Within transition-state theory on optB88-vdW//r2SCAN+rVV10, the reaction Hf(NMe2)4 → C8H23HfN4* + H* (by C-H scission; Hf(NMe2)4 = tetrakis(dimethylamido)hafnium) at a full inhibitor layer of aniline (bound by aniline → C6H6N* + ½ H2; 2.7 per nm²), less one molecule per cell, on clean W(110) surface (1.48 nm² surface unit cell, gas-phase pressure of 10 Pa) (remark: not checked against measurements; assumes that the H is carried off; with estimated vibrations) is found to have a log10 of the net rate per site in s⁻¹, ignoring competing reactions (150 °C) of -1.2, a log10 of the net rate per site in s⁻¹, ignoring competing reactions (250 °C) of -2.3 and a log10 of the net rate per site in s⁻¹, ignoring competing reactions (350 °C) of -2.9.

The reaction O-[C3H9Si]* + HfCp(OMe)3 → O-Hf(C5H5)(OMe)2* + [C3H9Si]OMe (HfCp(OMe)3 = (cyclopentadienyl)trimethoxohafnium) at a full inhibitor layer of (dimethylamino)trimethylsilane (bound by SiMe3(NMe2) + H* → SiC3H9* + C2H7N; 2.5 per nm²) on amorphous HfO2 with 6.7 OH per 100 Å² of surface (1.19 nm² surface unit cell, gas-phase pressure of 10 Pa) was studied in transition-state theory on HSE06-D3(BJ)//r2SCAN+rVV10 (remark: not checked against measurements; from a constrained structure, not a true saddle; one patch of a glass that a learned potential made; the separated products may be too high; with estimated vibrations), where its log10 of the net rate per site in s⁻¹, ignoring competing reactions (150 °C) equals -13.4, its log10 of the net rate per site in s⁻¹, ignoring competing reactions (250 °C) equals -12.2 and its log10 of the net rate per site in s⁻¹, ignoring competing reactions (350 °C) equals -11.4.

Within transition-state theory on optB88-vdW//r2SCAN+rVV10, the reaction Mo(CO)6 → Mo(CO)5* + CO* at a full inhibitor layer of pyridine (bound by pyridine → C5H4N* + ½ H2; 4.6 per nm²), less one molecule per cell, on clean Mo(110) surface (1.54 nm² surface unit cell, gas-phase pressure of 10 Pa) (remark: not checked against measurements; from a constrained structure, not a true saddle; the rate leaves out the wait in a deeper state, so may be far too fast; the top may be a constrained point on the way into the layer; with estimated vibrations) is found to have a log10 of the net rate per site in s⁻¹, ignoring competing reactions (150 °C) of 0.5, a log10 of the net rate per site in s⁻¹, ignoring competing reactions (250 °C) of -0.3 and a log10 of the net rate per site in s⁻¹, ignoring competing reactions (350 °C) of -0.7.

The reaction O-H* + HfCl4 → O-HfCl3* + HCl at a full inhibitor layer of (dimethylamino)trimethylsilane (bound by SiMe3(NMe2) + H* → SiC3H9* + C2H7N; 2.8 per nm²), less one molecule per cell, on OH-terminated wz-CoO(0001), 5.7 bridge-bonded OH per nm², a model for cobalt's native oxide (1.40 nm² surface unit cell, gas-phase pressure of 10 Pa) was studied in transition-state theory on HSE06-D3(BJ)//r2SCAN+rVV10 (remark: not checked against measurements; from a constrained structure, not a true saddle; the products lie above the transition state; with estimated vibrations), where its log10 of the net rate per site in s⁻¹, ignoring competing reactions (150 °C) equals -1.0, its log10 of the net rate per site in s⁻¹, ignoring competing reactions (250 °C) equals 2.2 and its log10 of the net rate per site in s⁻¹, ignoring competing reactions (350 °C) equals 3.9.

Within transition-state theory on rev-vdW-DF2//r2SCAN+rVV10, the reaction C4H9S* → C4H9* + S* at a full inhibitor layer of butanethiol (bound by BuSH → C4H9S* + ½ H2; 5.9 per nm²) on bare Cu(100) (1.01 nm² cell) (remark: r2SCAN+rVV10 missed its lab check on layers' densities and losses; the loss may only thin the layer; the product can fall back, so it assumes a further step that takes 1 s; the products may lie far above their lowest places; with estimated vibrations) is found to have a log10 of the net rate per site in s⁻¹, ignoring competing reactions (150 °C) of -4.3, a log10 of the net rate per site in s⁻¹, ignoring competing reactions (250 °C) of -3.5, a log10 of the net rate per site in s⁻¹, ignoring competing reactions (350 °C) of -2.9 and a log10 of the net rate per site in s⁻¹, ignoring competing reactions (450 °C) of -2.5.

The reaction HfCl4 → HfCl3* + Cl* at a full inhibitor layer of 1-hexene (bound by BuCHCH2 → C6H11* + ½ H2; 4.4 per nm²), less one molecule per cell, on clean Ru(0001) surface (1.57 nm² surface unit cell, gas-phase pressure of 10 Pa) was studied in transition-state theory on r2SCAN+rVV10 (remark: not checked against measurements; from a constrained structure, not a true saddle; the inhibitors move aside, over an unknown barrier; the product can fall back, so it assumes a further step that takes 1 s; the top may be a constrained point on the way into the layer; with estimated vibrations), where its log10 of the net rate per site in s⁻¹, ignoring competing reactions (150 °C) equals 1.4, its log10 of the net rate per site in s⁻¹, ignoring competing reactions (250 °C) equals -0.8 and its log10 of the net rate per site in s⁻¹, ignoring competing reactions (350 °C) equals -2.8.

The reaction Hf(OtBu)4 → C16H35HfO4* + H* (by C-H scission, with the H going to the surface's N; Hf(OtBu)4 = tetrakis(tert-butoxo)hafnium) on clean TiN (100) facet (1.78 nm² surface unit cell, gas-phase pressure of 10 Pa) was studied in transition-state theory on optB88-vdW//r2SCAN+rVV10 (remark: r2SCAN+rVV10 missed its lab check on sticking probabilities; the product can fall back, so it assumes a further step that takes 1 s; the product is barely a minimum), where its log10 of the net rate per site in s⁻¹, ignoring competing reactions (150 °C) equals -15.9, its log10 of the net rate per site in s⁻¹, ignoring competing reactions (250 °C) equals -13.0, its log10 of the net rate per site in s⁻¹, ignoring competing reactions (350 °C) equals -11.0 and its log10 of the net rate per site in s⁻¹, ignoring competing reactions (450 °C) equals -9.5.

The reaction [C8H17O3P]H* + Ru(EtCp)2 → [C8H17O3P]Ru(EtCp)* + EtCpH (Ru(EtCp)2 = bis(ethylcyclopentadienyl)ruthenium) at a full inhibitor layer of octylphosphonic acid (bound by OctPO3H2 + OH* → PC8H18O3* + H2O; 4.1 per nm²) on amorphous SiO2 with 4.1 OH per 100 Å² of surface (1.45 nm² surface unit cell, gas-phase pressure of 10 Pa) was studied in transition-state theory on r2SCAN+rVV10 (remark: not checked against measurements; from a constrained structure, not a true saddle; one patch of a glass that a learned potential made; the final products' energy is unknown; the slab has a lower form; with estimated vibrations), where its log10 of the net rate per site in s⁻¹, ignoring competing reactions (150 °C) equals -64.1, its log10 of the net rate per site in s⁻¹, ignoring competing reactions (250 °C) equals -52.5 and its log10 of the net rate per site in s⁻¹, ignoring competing reactions (350 °C) equals -44.6.

Within transition-state theory on r2SCAN+rVV10, the reaction Si-H* + MoCl5 → Si-MoCl4* + HCl on Si(110), with one H on each top Si atom (1.25 nm² cell, gas at 10 Pa) (remark: this method missed its lab check on sticking probabilities; a spin crossing wasn't calculated) is found to have a log10 of the net rate per site in s⁻¹, ignoring competing reactions (150 °C) of -6.0, a log10 of the net rate per site in s⁻¹, ignoring competing reactions (250 °C) of -4.3, a log10 of the net rate per site in s⁻¹, ignoring competing reactions (350 °C) of -3.2 and a log10 of the net rate per site in s⁻¹, ignoring competing reactions (450 °C) of -2.4.

Within transition-state theory on r2SCAN+rVV10, the reaction Ru(EtCp)2 → C14H17Ru* + H* (by C-H scission, and then H2O leaves to the gas; Ru(EtCp)2 = bis(ethylcyclopentadienyl)ruthenium) at a full inhibitor layer of butanethiol (bound by BuSH + OH* → C4H9S* + H2O; 4.1 per nm²), less one molecule per cell, on amorphous MoO3 with an OH density of 4.1 nm⁻², as a model of native Mo oxide (1.46 nm² surface unit cell, gas-phase pressure of 10 Pa) (remark: not checked against measurements; one patch of a glass that a learned potential made; the product can fall back, so it assumes a further step that takes 1 s; with estimated vibrations) is found to have a log10 of the net rate per site in s⁻¹, ignoring competing reactions (150 °C) of -14.7, a log10 of the net rate per site in s⁻¹, ignoring competing reactions (250 °C) of -13.9 and a log10 of the net rate per site in s⁻¹, ignoring competing reactions (350 °C) of -13.8.

Within transition-state theory on r2SCAN+rVV10, the reaction Mo(MeCp)(CO)2(NO) → Mo(CO)2(NO)* + MeCp* (Mo(MeCp)(CO)2(NO) = dicarbonyl(methylcyclopentadienyl)(nitrosyl)molybdenum) on amorphous WO3 with 4.1 OH per nm² (a model of tungsten's native oxide) (1.46 nm² cell, gas at 10 Pa) (remark: this method missed its lab check on sticking probabilities; from a constrained structure, not a true saddle; one patch of a glass that a learned potential made; the product can fall back, so it assumes a further step that takes 1 s; with estimated vibrations) is found to have a log10 of the net rate per site in s⁻¹, ignoring competing reactions (150 °C) of -16.6, a log10 of the net rate per site in s⁻¹, ignoring competing reactions (250 °C) of -16.2, a log10 of the net rate per site in s⁻¹, ignoring competing reactions (350 °C) of -15.9 and a log10 of the net rate per site in s⁻¹, ignoring competing reactions (450 °C) of -15.7.

The reaction Hf(NMe2)4 → C8H23HfN4* + H* (by C-H scission, on the surface's metal atoms; Hf(NMe2)4 = tetrakis(dimethylamido)hafnium) at a full inhibitor layer of bis(dimethylamino)dimethylsilane (bound by SiMe2(NMe2)2 → SiC4H12N* + C2H6N*; 1.3 per nm²), less one molecule per cell, on bare cubic TaN(100), distorted (1.54 nm² cell, gas at 10 Pa) was studied in transition-state theory on rev-vdW-DF2//r2SCAN+rVV10 (remark: not checked against measurements; its electronic state is in doubt; the ideal slab's distortion is peculiar to this cell; with estimated vibrations), where its log10 of the net rate per site in s⁻¹, ignoring competing reactions (150 °C) equals 4.1, its log10 of the net rate per site in s⁻¹, ignoring competing reactions (250 °C) equals 4.1 and its log10 of the net rate per site in s⁻¹, ignoring competing reactions (350 °C) equals 4.0.

The reaction Mo(PhEt)(PhEt·H)* + H2 → MoH(PhEt)* + PhEt·H2 on a-Al2O3 (7.2 OH/nm²) bearing O-Mo(PhEt)(PhEt·H)* formed by O-H* + Mo(PhEt)2 → O-Mo(PhEt)(PhEt·H)* (2.22 nm² surface unit cell, gas-phase pressure of 10 Pa) was studied in transition-state theory on optB88-vdW//r2SCAN+rVV10 (remark: not checked against measurements; a lower path may exist; a spin crossing wasn't calculated; a structure isn't fully relaxed; an unconfirmed saddle; its electronic state is in doubt; one patch of a glass that a learned potential made; the saddle may be that of another motion; the slab has a lower form; with estimated vibrations), where its log10 of the net rate per site in s⁻¹, ignoring competing reactions (150 °C) equals -15.8, its log10 of the net rate per site in s⁻¹, ignoring competing reactions (250 °C) equals -11.1, its log10 of the net rate per site in s⁻¹, ignoring competing reactions (350 °C) equals -8.0 and its log10 of the net rate per site in s⁻¹, ignoring competing reactions (450 °C) equals -5.8.

The reaction Ru(acac)2(CO)2 → Ru(acac)2(CO)* + CO (Ru(acac)2(CO)2 = bis(acetylacetonato)dicarbonylruthenium) on hydroxylated (-111) surface of monoclinic ZrO2, with 4.5 bridging OH groups per nm² (1.33 nm² surface unit cell, gas-phase pressure of 10 Pa) was studied in transition-state theory on r2SCAN+rVV10 (remark: this method missed its lab check on sticking probabilities; crowded by its periodic images; includes a rearrangement of the surface; the adsorbed molecule has a nearly broken bond; with estimated vibrations), where its log10 of the net rate per site in s⁻¹, ignoring competing reactions (150 °C) equals -19.3, its log10 of the net rate per site in s⁻¹, ignoring competing reactions (250 °C) equals -13.0, its log10 of the net rate per site in s⁻¹, ignoring competing reactions (350 °C) equals -9.7 and its log10 of the net rate per site in s⁻¹, ignoring competing reactions (450 °C) equals -8.7.

The reaction O-H* + Ru(EtCp)2 → O-Ru(EtCp)* + EtCpH (Ru(EtCp)2 = bis(ethylcyclopentadienyl)ruthenium) on GaN(0001) with 3/4 ML OH and 1/4 ML H2O on the top-layer Ga atoms (1.05 nm² surface unit cell, gas-phase pressure of 10 Pa) was studied in transition-state theory on HSE06-D3(BJ)//r2SCAN+rVV10 (remark: r2SCAN+rVV10 missed its lab check on sticking probabilities; a lower path may exist; the polar slab has an unscreened field; the slab has a lower form), where its log10 of the net rate per site in s⁻¹, ignoring competing reactions (150 °C) equals -24.0, its log10 of the net rate per site in s⁻¹, ignoring competing reactions (250 °C) equals -19.7, its log10 of the net rate per site in s⁻¹, ignoring competing reactions (350 °C) equals -16.7 and its log10 of the net rate per site in s⁻¹, ignoring competing reactions (450 °C) equals -14.6.